Calculated properties

crystal	space group	case	method	net moment [μB/atom]
NiPtCo2	C2/m, monoclinic	+3.6% biaxial strain in the (001) plane, other dimensions held	PBEsol	1.13